First-principles data

optB88-vdW gives substitutional Mn on the Fe site in FeAl3Si2 (I4cm, #108) (1 in every 4 substituted) (remark: doubtful: it includes the strain energy of another functional's geometry) a ΔE_sub of 0.2 eV.
DFT-HSE06 gives substitutional As on the Ge site in Sn2GeSi2 (C2/m, #12) (1 in every 6 substituted) a mean density of states in a window of roughly ±0.4 eV centred on E_F of 0.255 states/eV per atom.